Simulation summary

Compound; System; Method; Remark; Result
H2O2* dissociation to 2 OH* on the Rh(111) surface covered with 3.0 PF3 per nm²; 1.01 nm² surface supercell; r²SCAN+rVV10//rev-vdW-DF2; "the same calculation in rev-vdW-DF2 missed its lab check on clean surfaces' barriers; the slab's lower magnetic state isn't used"; "activation energy from the adsorbed reactant 0.10 eV; Ea,rev (from separately adsorbed products) 3.25 eV"
the reaction N2O* → N2* + O* on Ir(111) precovered with 7.8 Cl per nm²; 1.03 nm² cell; r²SCAN+rVV10//rev-vdW-DF2; "the same calculation in rev-vdW-DF2 missed its lab check on clean surfaces' barriers; the layer rearranges into a higher form than its reference, and a lower one may exist; the search may have missed a lower arrangement of the layer"; "activation energy from the adsorbed reactant 0.44 eV; Ea,rev (from separately adsorbed products) 2.20 eV; ETS relative to the gas-phase reactant 0.22 eV"
reaction Ru(tmm)(CO)3* → Ru(CH2C(CH)CH2)(CO)3* + H* on Al-terminated RuAl(100) precovered with 3.1 CH3CH(CH2)CH3 per nm²; 1.61 nm² cell, tmm: trimethylenemethane; optB88-vdW//rev-vdW-DF2; the same calculation in rev-vdW-DF2 missed its lab check on clean surfaces' barriers; "activation energy from the adsorbed reactant 1.37 eV; ETS relative to the gas-phase reactant 0.00 eV; difference in gas-referenced transition-state energy between the covered and clean surfaces (covered − clean) 0.37 eV"
loss of one O atom from adsorbed RuOF4 to the Ru(0001) surface, leaving RuF4* and O*, at a CH3 precoverage of 5.9 per nm²; 1.02 nm² surface supercell; RPBE//rev-vdW-DF2; -; "activation energy from the adsorbed reactant 0.16 eV; difference in gas-referenced transition-state energy between the covered and clean surfaces (covered − clean) 0.79 eV"
C54-TiSi2(111) surface step SiH2I2(a) → SiHI2(a) + H(a) (Si-terminated, 4.4 CH3CH(CH3)O/nm² preadsorbed); 1.36 nm² surface supercell; rev-vdW-DF2; "this method missed its lab check on clean surfaces' barriers; the surface itself rearranges; the layer rearranges into a lower form than its reference; an adsorbed state may be short-lived; the layer has a lower arrangement that the search missed; counts from the reactant's rearranged layer; the top may be too high, as its layer is in a higher form than the reactant's; the search may have missed a lower arrangement of the layer"; activation energy from the adsorbed reactant 2.17 eV
SiH3CH3(ads) → CH3(ads) + SiH3(ads) on Si-terminated MoSi2(112) (tetragonal phase) precovered with 5.6×10¹⁴ I atoms/cm²; 1.24 nm² surface supercell; RPBE//rev-vdW-DF2; "the surface itself rearranges; the barrier may be far too high, as the path may not begin at the reactant's lowest pose; the layer rearranges into a higher form than its reference, and a lower one may exist; the search may have missed a lower arrangement of the layer; the reactant is unbound in this method, so this means little"; activation energy from the adsorbed reactant 3.20 eV
surface reaction AlClI2* → AlI2* + Cl* over θ-CuAl2(101) (Al/Cu termination); -; r²SCAN+rVV10//rev-vdW-DF2; the same calculation in rev-vdW-DF2 missed its lab check; "activation energy from the adsorbed reactant 0.20 eV; ETS relative to the gas-phase reactant -1.91 eV"